HSE06 + one-dimensional multiphonon theory gives C replacing N adjacent to a N vacancy defect in beta-silicon nitride (on the N site with 3 Si neighbours at a mean 1.73 Å and the N site with 3 Si neighbours at a mean 1.74 Å, net spin 1 μB at charge -1 and 0 μB at charge -2, in a metastable form at charge -2) (remark: the pair isn't bound at some charges; depends on where the coupling is taken; such values missed their lab check badly, and real capture can be far faster) an electron trapping cross-section at room temperature, direct multiphonon mechanism, trap charge -1 before capture of 1.6e-19 cm², an electron trapping cross-section at 150 K, direct multiphonon mechanism, trap charge -1 before capture of 1.4e-20 cm², an electron trapping cross-section at 450 K, direct multiphonon mechanism, trap charge -1 before capture of 6.5e-19 cm², a direct multiphonon electron capture coefficient at room temperature for the defect in charge state -1 of 2.2e-12 cm³/s and an activation energy of the electron capture cross-section near 300 K, charge state -1 of 0.09 eV.

r2SCAN + one-dimensional multiphonon theory with HSE06 coupling gives the C self-interstitial in 3C-silicon carbide (F-43m, #216) (net spin 0 μB at charge +2 and 1 μB at charge +1) (remark: the carrier changes its orbital on the way; such values missed their lab check badly, and real capture can be far faster) a hole capture cross section by direct multiphonon emission at room temperature for the defect in charge state +1 of 5e-19 cm².

HISS + one-dimensional multiphonon theory with HSE06 coupling predicts that Os replacing In in bixbyite indium oxide (Ia-3, #206) (on the In site with 6 O neighbours at a mean 2.18 Å, net spin 2 μB at charge +3 and 3 μB at charge +2, in a metastable form at charge +3) (remark: the carrier changes its orbital on the way; other routes probably dominate; such values missed their lab check badly, and real capture can be far faster) has an electron trapping cross-section at room temperature, direct multiphonon mechanism, trap charge +3 before capture of 1e-23 cm².

HISS + one-dimensional multiphonon theory with HSE06 coupling gives C replacing O in ordered Hf0.5Zr0.5O2 (Pc, #7) (on the O site with 1 Hf + 2 Zr neighbours at a mean 2.11 Å, net spin 1 μB at charge +1 and 0 μB at charge 0, in a metastable form at charge +1) (remark: one charge is never the lowest (negative U); other routes probably dominate; depends on where the coupling is taken; such values missed their lab check badly, and real capture can be far faster) an electron trapping cross-section at room temperature, direct multiphonon mechanism, trap charge +1 before capture of 2.5e-20 cm².

r2SCAN + one-dimensional multiphonon theory with HSE06 coupling gives O replacing As adjacent to an As vacancy defect in GaAs (gallium arsenide) (net spin 0 μB at charge 0 and 1 μB at charge -1) (remark: one charge is never the lowest (negative U); the same atoms are lower as another defect; such values missed their lab check badly, and real capture can be far faster) an electron trapping cross-section at room temperature, direct multiphonon mechanism, trap charge 0 before capture of 9.7e-17 cm².

DD-r2SCAN + one-dimensional multiphonon theory with HSE06 coupling gives vanadium (V, which isn't a vacancy) on Ti's site in tetragonal SrTiO3 (I4/mcm) (net spin 0 μB at charge +1 and 1 μB at charge 0) (remark: depends on the cell's size; may include a distortion of the host itself; such values missed their lab check badly, and real capture can be far faster) a hole capture cross section by direct multiphonon emission at room temperature for the defect in charge state 0 of 1.2e-18 cm².

HSE06 + one-dimensional multiphonon theory predicts that N on O's site in MgO (Fm-3m) (net spin 2 μB at charge +1 and 1 μB at charge 0) (remark: the carrier changes its orbital on the way; such values missed their lab check badly, and real capture can be far faster) has a hole capture cross section by direct multiphonon emission at room temperature for the defect in charge state 0 of 1.2e-14 cm², a hole capture cross section by direct multiphonon emission at 150 K for the defect in charge state 0 of 1.8e-14 cm², a hole capture cross section by direct multiphonon emission at 450 K for the defect in charge state 0 of 9.3e-15 cm², a direct multiphonon rate coefficient for hole capture at room temperature into the defect with initial charge q = 0 of 9.6e-08 cm³/s and a local Arrhenius activation energy of the cross-section for capturing a hole at charge 0, near 300 K of -0.02 eV.

DD-r2SCAN + one-dimensional multiphonon theory with HSE06 coupling predicts that As replacing N adjacent to a N vacancy defect in GaN (gallium nitride) (net spin 1 μB at charge 0 and 0 μB at charge -1) (remark: such values missed their lab check badly, and real capture can be far faster) has an electron trapping cross-section at room temperature, direct multiphonon mechanism, trap charge 0 before capture of 1.3e-15 cm².

DD-r2SCAN + one-dimensional multiphonon theory with HSE06 coupling gives As on O's site in monoclinic ZrO2 (P21/c) (on the O site with 3 Zr neighbours at a mean 2.09 Å, net spin 0 μB at charge +3 and 1 μB at charge +2, in a metastable form at charge +3) (remark: it has rearranged away from the named sites; one charge is never the lowest (negative U); other routes probably dominate; such values missed their lab check badly, and real capture can be far faster) an electron trapping cross-section at room temperature, direct multiphonon mechanism, trap charge +3 before capture of 3e-20 cm².

HSE06 + one-dimensional multiphonon theory predicts that C replacing O adjacent to Si replacing Hf in m-hafnium oxide (on the O site with 4 Hf neighbours at a mean 2.20 Å, net spin 0 μB at charge +2 and 1 μB at charge +1, in a metastable form at charge +2) (remark: it has rearranged away from the named sites; one charge is never the lowest (negative U); from an extrapolated curve; other routes probably dominate; depends on where the coupling is taken; such values missed their lab check badly, and real capture can be far faster) has an electron trapping cross-section at room temperature, direct multiphonon mechanism, trap charge +2 before capture of 5.2e-23 cm², an electron trapping cross-section at 150 K, direct multiphonon mechanism, trap charge +2 before capture of 3.7e-24 cm², an electron trapping cross-section at 450 K, direct multiphonon mechanism, trap charge +2 before capture of 9.4e-22 cm², a direct multiphonon electron capture coefficient at room temperature for the defect in charge state +2 of 4.8e-16 cm³/s and an activation energy of the electron capture cross-section near 300 K, charge state +2 of 0.16 eV.

DD-r2SCAN + one-dimensional multiphonon theory with HSE06 coupling predicts that Sb replacing Zn in ZnTe (zinc telluride) (net spin 0 μB at charge +1 and 1 μB at charge 0) (remark: one vibration describes it poorly; from an extrapolated curve; such values missed their lab check badly, and real capture can be far faster) has an electron trapping cross-section at room temperature, direct multiphonon mechanism, trap charge +1 before capture of 5.7e-14 cm².

r2SCAN + one-dimensional multiphonon theory with HSE06 coupling predicts that an Al-on-As antisite in AlAs (aluminum arsenide) (net spin 3 μB at charge +1 and 2 μB at charge 0) (remark: from an extrapolated curve; such values missed their lab check badly, and real capture can be far faster) has a hole capture cross section by direct multiphonon emission at room temperature for the defect in charge state 0 of 9.7e-16 cm².

HSE06 + one-dimensional multiphonon theory gives vanadium replacing Ti in anatase titanium dioxide (I41/amd, #141) (net spin 0 μB at charge +1 and 1 μB at charge 0) (remark: the carrier changes its orbital on the way; from an extrapolated curve; such values missed their lab check badly, and real capture can be far faster) an electron trapping cross-section at room temperature, direct multiphonon mechanism, trap charge +1 before capture of 1.2e-14 cm², an electron trapping cross-section at 150 K, direct multiphonon mechanism, trap charge +1 before capture of 1.8e-14 cm², an electron trapping cross-section at 450 K, direct multiphonon mechanism, trap charge +1 before capture of 9.6e-15 cm², a direct multiphonon electron capture coefficient at room temperature for the defect in charge state +1 of 1.5e-07 cm³/s and an activation energy of the electron capture cross-section near 300 K, charge state +1 of -0.01 eV.

r2SCAN + one-dimensional multiphonon theory with HSE06 coupling gives Ge replacing Al adjacent to an O vacancy defect in α-alumina (R-3c, #167) (net spin 0 μB at charge +1 and 1 μB at charge 0) (remark: other routes probably dominate; depends on where the coupling is taken; such values missed their lab check badly, and real capture can be far faster) an electron trapping cross-section at room temperature, direct multiphonon mechanism, trap charge +1 before capture of 1.7e-15 cm².

r2SCAN + one-dimensional multiphonon theory with HSE06 coupling gives a N vacancy defect in BN (boron nitride) (F-43m, #216) (net spin 1 μB at charge 0 and 0 μB at charge -1) (remark: a lower electronic state was found; from an extrapolated curve; other routes probably dominate; such values missed their lab check badly, and real capture can be far faster) a hole capture cross section by direct multiphonon emission at room temperature for the defect in charge state -1 of 1.5e-20 cm².

HSE06 + one-dimensional multiphonon theory gives N replacing O in cubic scandium oxide (net spin 1 μB at charge 0 and 0 μB at charge -1) (remark: from an extrapolated curve; other routes probably dominate; such values missed their lab check badly, and real capture can be far faster) a hole capture cross section by direct multiphonon emission at room temperature for the defect in charge state -1 of 1.7e-16 cm², a hole capture cross section by direct multiphonon emission at 150 K for the defect in charge state -1 of 1.8e-16 cm², a hole capture cross section by direct multiphonon emission at 450 K for the defect in charge state -1 of 2.5e-16 cm², a direct multiphonon rate coefficient for hole capture at room temperature into the defect with initial charge q = -1 of 7.4e-10 cm³/s and a local Arrhenius activation energy of the cross-section for capturing a hole at charge -1, near 300 K of 0.02 eV.

DD-r2SCAN + one-dimensional multiphonon theory with HSE06 coupling predicts that Cu replacing Zn adjacent to H in an interstitial position in ZnO (zinc oxide) (net spin 1 μB at charge +1 and 0 μB at charge 0) (remark: other routes probably dominate; depends on where the coupling is taken; such values missed their lab check badly, and real capture can be far faster) has a hole capture cross section by direct multiphonon emission at room temperature for the defect in charge state 0 of 1.5e-21 cm².

r2SCAN + one-dimensional multiphonon theory with HSE06 coupling predicts that Ti replacing La in A-type lanthanum oxide (net spin 1 μB at charge 0 and 0 μB at charge -1, in a metastable form at charge -1) (remark: from an extrapolated curve; such values missed their lab check badly, and real capture can be far faster) has an electron trapping cross-section at room temperature, direct multiphonon mechanism, trap charge 0 before capture of 3.8e-17 cm².

HSE06 + one-dimensional multiphonon theory predicts that a Ge vacancy defect in tetragonal germanium dioxide (net spin 2 μB at charge -2 and 1 μB at charge -3) (remark: the carrier changes its orbital on the way; from an extrapolated curve; such values missed their lab check badly, and real capture can be far faster) has an electron trapping cross-section at room temperature, direct multiphonon mechanism, trap charge -2 before capture of 1.9e-19 cm², an electron trapping cross-section at 150 K, direct multiphonon mechanism, trap charge -2 before capture of 3e-20 cm², an electron trapping cross-section at 450 K, direct multiphonon mechanism, trap charge -2 before capture of 4.6e-19 cm², a direct multiphonon electron capture coefficient at room temperature for the defect in charge state -2 of 4.3e-12 cm³/s and an activation energy of the electron capture cross-section near 300 K, charge state -2 of 0.06 eV.

HSE06 + one-dimensional multiphonon theory gives a substitutional N atom adjacent to a substitutional Zn atom in Si (silicon) (net spin 1 μB at charge 0 and 0 μB at charge -1) (remark: from an extrapolated curve; near or past the s-wave limit, so it only shows fast capture; such values missed their lab check badly, and real capture can be far faster) a hole capture cross section by direct multiphonon emission at room temperature for the defect in charge state -1 of 2.7e-13 cm², a hole capture cross section by direct multiphonon emission at 150 K for the defect in charge state -1 of 2.7e-13 cm², a hole capture cross section by direct multiphonon emission at 450 K for the defect in charge state -1 of 2.3e-13 cm², a direct multiphonon rate coefficient for hole capture at room temperature into the defect with initial charge q = -1 of 4.2e-06 cm³/s and a local Arrhenius activation energy of the cross-section for capturing a hole at charge -1, near 300 K of -0.01 eV.

HISS + one-dimensional multiphonon theory with HSE06 coupling gives Pd replacing Cd in CdTe (cadmium telluride) (net spin 2 μB at charge 0 and 1 μB at charge -1) (remark: from an extrapolated curve; other routes probably dominate; such values missed their lab check badly, and real capture can be far faster) a hole capture cross section by direct multiphonon emission at room temperature for the defect in charge state -1 of 1.1e-18 cm².

r2SCAN + one-dimensional multiphonon theory with HSE06 coupling predicts that an Al-on-N antisite in AlN (aluminum nitride) (net spin 2 μB at charge +2 and 3 μB at charge +1) (remark: other routes probably dominate; such values missed their lab check badly, and real capture can be far faster) has an electron trapping cross-section at room temperature, direct multiphonon mechanism, trap charge +2 before capture of 1.2e-19 cm².

DD-r2SCAN + one-dimensional multiphonon theory with HSE06 coupling predicts that a substitutional Bi atom adjacent to a substitutional P atom in Ge (germanium) (net spin 0 μB at charge +2 and 1 μB at charge +1) (remark: one charge is never the lowest (negative U); the pair isn't bound at some charges; from an extrapolated curve; other routes probably dominate; such values missed their lab check badly, and real capture can be far faster) has an electron trapping cross-section at room temperature, direct multiphonon mechanism, trap charge +2 before capture of 9.8e-16 cm².

DD-r2SCAN + one-dimensional multiphonon theory with HSE06 coupling gives P replacing Si adjacent to P replacing Si in low quartz (silica) (net spin 1 μB at charge +1 and 0 μB at charge 0) (remark: one charge is never the lowest (negative U); one vibration describes it poorly; other routes probably dominate; such values missed their lab check badly, and real capture can be far faster) an electron trapping cross-section at room temperature, direct multiphonon mechanism, trap charge +1 before capture of 1.2e-19 cm².

HISS + one-dimensional multiphonon theory with HSE06 coupling gives Se on O's site in beta-Ga2O3 (C2/m) (on the O site with 4 Ga neighbours at a mean 2.01 Å, net spin 0 μB at charge +4 and 1 μB at charge +3, in a metastable form at charge +3) (remark: it has rearranged away from the named sites; one charge is never the lowest (negative U); an unsure charge correction; from an extrapolated curve; other routes probably dominate; such values missed their lab check badly, and real capture can be far faster) an electron trapping cross-section at room temperature, direct multiphonon mechanism, trap charge +4 before capture of 2.2e-16 cm².

HISS + one-dimensional multiphonon theory with HSE06 coupling predicts that Hf replacing Y in cubic yttrium oxide (on the Y site with 6 O neighbours at a mean 2.28 Å, net spin 0 μB at charge +1 and 1 μB at charge 0, in a metastable form at charge +1) (remark: from an extrapolated curve; such values missed their lab check badly, and real capture can be far faster) has an electron trapping cross-section at room temperature, direct multiphonon mechanism, trap charge +1 before capture of 1.5e-14 cm².

HSE06 + one-dimensional multiphonon theory predicts that N replacing O in rutile tin dioxide (net spin 2 μB at charge +3 and 1 μB at charge +2) (remark: it has rearranged away from the named sites; one charge is never the lowest (negative U); from an extrapolated curve; other routes probably dominate; depends on where the coupling is taken; such values missed their lab check badly, and real capture can be far faster) has an electron trapping cross-section at room temperature, direct multiphonon mechanism, trap charge +3 before capture of 7.7e-15 cm², an electron trapping cross-section at 150 K, direct multiphonon mechanism, trap charge +3 before capture of 1e-14 cm², an electron trapping cross-section at 450 K, direct multiphonon mechanism, trap charge +3 before capture of 6.4e-15 cm², a direct multiphonon electron capture coefficient at room temperature for the defect in charge state +3 of 1.9e-07 cm³/s and an activation energy of the electron capture cross-section near 300 K, charge state +3 of -0.01 eV.